Calculated properties

polar orthorhombic (space group No. 29) ZrO₂ with Mg on 3.12% of cation sites, compensating V_O on 1.56% and uncompensated V_O on 3.12% of O sites (no applied stress, Zr₃₁MgO₆₁ quasirandom supercell (one configuration), homogeneous reversal via polar-spacer layer interchange) was studied in r2SCAN+rVV10, where its mean anion–cation relative displacement equals 0.511 angstrom and its effective charge of an anion over its travel equals -2.04 e.
Be-doped polar orthorhombic HfO₂ (Pca2₁) with Be on 3.12% of cation sites and charge-compensating vacancies on 1.56% of O sites (0% biaxially strained (001) film, disorder represented by a single Hf₃₁BeO₆₃ SQS, concerted polarization flip along the tetragonal pathway) was studied in r2SCAN+rVV10 (remark: the tetragonal structure is distorted), where its mean anion–cation relative displacement equals 0.539 angstrom and its effective charge of an anion over its travel equals -1.95 e.
wz-AlN:Mg,Ge with 4.17% Mg and 4.17% Ge as percentages of all cation sites (zero pressure, single Al₄₄Mg₂Ge₂N₄₈ SQS realization, uniform (no nucleation or domain walls) switching through the layered hexagonal structure) was studied in r2SCAN+rVV10, where its mean anion–cation relative displacement equals 1.183 angstrom and its effective charge of an anion over its travel equals -2.97 e.
Within r2SCAN+rVV10, La-doped polar orthorhombic HfO₂ (Pca2₁) with La on 6.25% of cation sites and charge-compensating vacancies on 1.56% of O sites (-1% biaxially strained (111) film, disorder represented by a single Hf₃₀La₂O₆₃ SQS, concerted polarization flip, polar and spacer layers exchanging roles) is found to have a mean anion–cation relative displacement of 0.551 angstrom and an effective charge of an anion over its travel of -1.94 e.
wz-AlN:Sr,Ti with 4.17% Sr and 4.17% Ti as percentages of all cation sites (zero pressure, single Al₄₄Sr₂Ti₂N₄₈ SQS realization, uniform (no nucleation or domain walls) switching through the layered hexagonal structure) was studied in r2SCAN+rVV10, where its mean anion–cation relative displacement equals 1.175 angstrom and its effective charge of an anion over its travel equals -2.99 e.
Within r2SCAN+rVV10, Nd-doped polar orthorhombic ZrO₂ (Pca2₁) with Nd on 6.25% of cation sites and charge-compensating vacancies on 1.56% of O sites (0% biaxially strained (001) film, disorder represented by a single Zr₃₀Nd₂O₆₃ SQS, concerted polarization flip, polar and spacer layers exchanging roles) is found to have a mean anion–cation relative displacement of 0.515 angstrom and an effective charge of an anion over its travel of -1.97 e.
Within r2SCAN+rVV10, N,F-codoped polar orthorhombic Hf₀.₅Zr₀.₅O₂ (Pca2_1) with N on 3.12% and F on 3.12% of the anion sites (stress-free, single Hf₁₆Zr₁₆O₆₀N₂F₂ special quasirandom structure, collective polarization reversal through the Pbcm intermediate with oxygen crossing the cation planes) is found to have a mean anion–cation relative displacement of 0.707 angstrom and an effective charge of an anion over its travel of -1.97 e.
Er-doped polar orthorhombic HfO₂ (Pca2₁) with Er on 6.25% of cation sites and charge-compensating vacancies on 1.56% of O sites ((111) layer under equibiaxial strain of +2%, one Hf₃₀Er₂O₆₃ special quasi-random cell, domain-wall-free switching through Pbcm with oxygen displaced across the cation layers) was studied in r2SCAN+rVV10, where its mean anion–cation relative displacement equals 0.753 angstrom and its effective charge of an anion over its travel equals -2.03 e.
Pca2₁ HfO₂ with Y on 3.12% and P on 3.12% of the cation sites (stress-free, single Hf₃₀YPO₆₄ special quasirandom structure, collective polarization reversal through the Pbcm intermediate with oxygen crossing the cation planes) was studied in r2SCAN+rVV10, where its mean anion–cation relative displacement equals 0.750 angstrom and its effective charge of an anion over its travel equals -2.06 e.
wurtzite Al₀.₆₇Sc₀.₃₃N alloyed with Hf at 4.17% of the metal sites and C at 4.17% of the non-metal sites (zero pressure, single Al₃₀Sc₁₆Hf₂C₂N₄₆ SQS realization, uniform (no nucleation or domain walls) switching through the layered hexagonal structure) was studied in r2SCAN+rVV10, where its mean anion–cation relative displacement equals 0.967 angstrom and its effective charge of an anion over its travel equals -3.07 e.
polar orthorhombic (Pca21) HfO2 with Gd on 6.25% of the cation sites and compensating vacancies on 1.56% of the O sites ((001) film at +1% biaxial strain, one quasi-random Hf30Gd2O63 cell, uniform polarization reversal with oxygen crossing the cation planes, through Pbcm) was studied in r2SCAN+rVV10, where its mean anion–cation relative displacement equals 0.710 angstrom and its effective charge of an anion over its travel equals -2.06 e.
polar orthorhombic (Pca21) Hf0.5Zr0.5O2 with Al on 6.25% of the cation sites and compensating vacancies on 1.56% of the O sites ((001) film at +1% biaxial strain, one quasi-random Hf15Zr15Al2O63 cell, uniform polarization reversal with oxygen crossing the cation planes, through Pbcm) was studied in r2SCAN+rVV10, where its mean anion–cation relative displacement equals 0.777 angstrom and its effective charge of an anion over its travel equals -2.04 e.
ZrO₂ (polar orthorhombic, No. 29) doped with V on 12.5% of cation sites and N on 6.25% of anion sites (0 GPa, one Zr₂₈V₄O₆₀N₄ quasirandom supercell, spatially uniform +P to −P switching, tetragonal pathway) was studied in r2SCAN+rVV10 (remark: the polar phase is strongly distorted; a more distorted form of the stress-free polar phase is lower), where its mean anion–cation relative displacement equals 0.403 angstrom and its effective charge of an anion over its travel equals -1.96 e.
Within r2SCAN+rVV10, Sn-alloyed polar Pca2₁ ZrO₂ with Sn on 6.25% of cation sites (+2% biaxially strained (001) film, disorder represented by a single Zr₃₀Sn₂O₆₄ SQS, concerted polarization flip, polar and spacer layers exchanging roles) is found to have a mean anion–cation relative displacement of 0.482 angstrom and an effective charge of an anion over its travel of -1.87 e.
N,H-codoped polar orthorhombic ZrO₂ (Pca2_1) with N on 1.56% and H on 1.56% of the anion sites (Pbcm-mediated uniform switching, O displaced through the metal planes, Zr₃₂O₆₂NH supercell, no external stress) was studied in r2SCAN+rVV10, where its mean anion–cation relative displacement equals 0.704 angstrom and its effective charge of an anion over its travel equals -1.99 e.
Pca2₁ ZrO₂ with Ca on 3.12% and Nb on 6.25% of the cation sites (0 GPa, one Zr₂₉Nb₂CaO₆₄ quasirandom supercell, spatially uniform +P to −P switching, tetragonal pathway) was studied in r2SCAN+rVV10, where its mean anion–cation relative displacement equals 0.576 angstrom and its effective charge of an anion over its travel equals -1.98 e.